| compound | symmetry | method | remark | bulk modulus divided by modulus of rigidity | longitudinal speed of sound [km/s] | transverse sound velocity [km/s] | Debye-averaged speed of sound [km/s] | Debye temperature θ$_D$ [K] | minimum lattice contribution to the thermal conductivity [W/m-K] |
|---|---|---|---|---|---|---|---|---|---|
| orthorhombic MoPd$_2$Pt$_3$ intermetallic | Cmmm, #65 | r²SCAN | metallic, and in good metals electrons carry most of the heat | 2.61 | 4.79 | 2.41 | 2.70 | 326 | 0.88 |
| tetragonal Sc$_5$Au$_4$In intermetallic | P4/mmm, #123 | r²SCAN | metallic, and in good metals electrons carry most of the heat | 2.63 | 4.08 | 2.05 | 2.30 | 252 | 0.62 |